First-principles data

formula  space group  theory  ΔE(VB1–VB2) [eV]
La2NIBr2  C2/m  r2SCAN+rVV10  0.18
Rb3Tl3CaBr8  R-3m  r2SCAN+rVV10  0.00
Rb3ErNb2O8  P-3m1  r2SCAN  0.00
Ba3ZnTiWO9  P63mc  r2SCAN  0.00
RbAg2F7  C2/c  r2SCAN  0.00
C6H13Cl2NO2PtS  P-1  r2SCAN+rVV10  0.00
KNOF2  Pnma  r2SCAN  0.00
CaAg2(CO3)2  P-3  r2SCAN+rVV10  0.02
Tl6O2Se  P31m  r2SCAN+rVV10  0.55
Ba3Ga3N5  P-1  r2SCAN  0.05
Hg3O(AsO4)  P2_1/c  r2SCAN  0.00
Ca3CrN4  Pnma  r2SCAN  0.00
Li2MgGeSe4  Pmn2_1  r2SCAN  0.04
C14H6CuN7  C222_1  r2SCAN+rVV10  0.00
Cs2Al2O(AsO4)2  P-1  r2SCAN  0.01
C9H8N2O7  Fdd2  r2SCAN+rVV10  0.00